Computed values

BaHfN₂ (space group #129) / DFT-r2SCAN / ε(0) 27.7